DFT results

PBEsol run on Fe3GaN (Cmcm), +0.5% biaxial strain in the (001) plane finished: magnetic moment = 0.9 μB/atom
MACE-MPA-0 (machine-learned potential) run on YScZr6Cu4 (Amm2, no. 38) finished: volume = 20 Å³/atom
PBEsol+SOC run on manganese telluride (MnTe) (P4/nmm, no. 129), lattice parameters set to CoTe values finished: magnetic moment = 0.8 μB/atom
HSE06 run on Ba4NiAgO8 (Cmmm, no. 65), +2% uniaxial deformation along [100] finished: magnetic moment = 0.0 μB/atom
PBEsol+D3 run on Rb2Ga2PbSn (P4mm, no. 99) (remark: doubtful: it includes the strain energy of another functional's geometry) finished: formation energy = -0.2 eV/atom
PBEsol run on Sr4GeTeSe4 (I4/m, no. 87) finished: calculated band gap = 1.4 eV
BLYP+D3 run on Cu2CdSiS2Se2 (Fmm2, no. 42) finished: electron effective mass = 0.13 m_e
MACE-MPA-0 (machine-learned potential) run on NbIrSi (P-62m, no. 189) finished: shear modulus (Hill average) = 106.3 GPa, Young's modulus (Hill average) = 280.4 GPa, elastic constant C11 = 398.2 GPa, elastic constant C12 = 189.0 GPa, elastic constant C13 = 205.6 GPa, elastic constant C33 = 335.0 GPa